DFT results

| formula | space group | system | theory | result |
|---|---|---|---|---|
| LaPt$_2$Si | R$\bar{3}$m, rhombohedral | +2% [11$\bar{2}$0] uniaxial strain | r²SCAN+rVV10 | electronic DOS in a window of about ±0.2 eV centered on the Fermi energy 0.409 states/eV per atom; mean carrier speed at the Fermi energy 6.742 10⁵ m/s |
| AgGeF$_6$ | P$\bar{1}$, triclinic | - | PBE+D3(BJ) | electronic DOS in a window of about ±0.2 eV centered on the Fermi energy 0.624 states/eV per atom |
| Ti3Ir3GeSi2 | P-62m | - | DFT-PBE | electronic DOS in a window of about ±0.2 eV centered on the Fermi energy 0.704 states/eV per atom |
| WNbCo$_6$ | P4/mmm, tetragonal | +2.4% biaxial strain parallel to (001) | DFT-PBEsol | electronic DOS in a window of about ±0.2 eV centered on the Fermi energy 1.037 states/eV per atom; E(ε) − E(0) 16.85 meV/atom; avg. in-plane stress (+ = tension) 9.596 GPa |